DFT results

| Formula | Symmetry | Method | Volume [Å³ per atom] |
|---|---|---|---|
| Gd2Ni8SiGe | Immm | DFT (r2SCAN) | 13.6 |